Mn2Ir3Au3 (P-4m2) / PW91 (remark: doubtful: it includes the strain energy of another functional's geometry) / formation energy: 0.13 eV/atom
CuIn₂SnO₆ (P-6m2) / GGA-PBE / formation energy: -1.23 eV/atom
HfTiSe₂Te₂ (P3m1) / r²SCAN (remark: doubtful: it includes the strain energy of another functional's geometry) / formation energy: -1.15 eV/atom
BaSrNb₂O₆ (P4/mmm) / r²SCAN / formation energy: -3.10 eV/atom